{"compound": "monoclinic Li2 O6 Te1 Zn2", "space_group": "C2/m", "method": "r²SCAN", "compression modulus [GPa]": 90}